According to ωB97M-V/C-PCM//B3LYP-D4, the aqueous cleavage of the Si-C bond of SiF3-CH(SiH3)2 (a cluster model of SiC or SiCO) by HF (3 further explicit waters, etchant at 1 mol/L, associative path) (remark: this method missed its lab check; the change with temperature is unreliable) has a log10 of the reaction rate per bond in 1/s from the Eyring equation at 80 °C with 1 M etchant of -11.7.
At the PBE0-D3(BJ)/SMD//B3LYP-D4 level, Ge-H bond breaking on germanium with H2O as the attacking species (Ge(GeH3)2F-H cluster, aq.) (associative pathway in pure water, 3 extra explicit H2O) (remark: this method missed its lab check; the change with temperature is unreliable; ωB97M-V's barriers for Ge and SiGe are far above those from measured etch rates) shows a log₁₀(k_TST/s⁻¹) per bond (pure H₂O, 80 °C) of -7.3 and a log₁₀(k_TST/s⁻¹) per bond (pure H₂O, 160 °C) of -5.2.
At the r²SCAN-D4/SMD//B3LYP-D4 level, the aqueous cleavage of the Si-O bond of Si(OH)2-O in the ring Si(OH)2O(Si(OH)2O) (a cluster model of strained SiO2) by HF2⁻ (3 further explicit waters, etchant at 1 mol/L, associative path) (remark: this method missed its lab check; the change with temperature is unreliable) shows a log10 of the reaction rate per bond in 1/s from the Eyring equation at 80 °C with 1 M etchant of 10.0.
According to r²SCAN-D4/SMD//B3LYP-D4, Si–Si bond scission by HF2⁻ in water for the silicon model cluster SiHF2–SiH3 (associative pathway, 3 additional explicit waters, etchant concentration 1 mol/L) (remark: this method missed its lab check; the change with temperature is unreliable) has a log10 of the reaction rate per bond in 1/s from the Eyring equation at 80 °C with 1 M etchant of 4.3.